Calculated properties

Task: estimate the DFT (PBE) result for the (0 0 1) face of bcc elemental iron (Im-3m) (7.1 Å film).
Answer: surface energy γ 2.54 J m-2
Measurements on Fe (Im-3m) find a mean surface energy of 1.95 J/m² (in ultra high vacuum or helium).